Computed values

r2SCAN predicts that oxygen vacancy near the a-Hf<sub>0.5</sub>Zr<sub>0.5</sub>O<sub>2</sub>/a-SiO<sub>2</sub> interface (at a depth of 3.1 Å in amorphous SiO<sub>2</sub> from interface 1, 2-fold coordinated by Si) (remark: one site in one model; a metastable level in HSE06; a nearby site is lower; a lower state of another sort isn't counted; not converged with the cell's size; the same calculation in HSE06 missed its lab check) has a (+2/+1) charge transition level above the VBM of amorphous Hf<sub>0.5</sub>Zr<sub>0.5</sub>O<sub>2</sub> of 2.64 eV.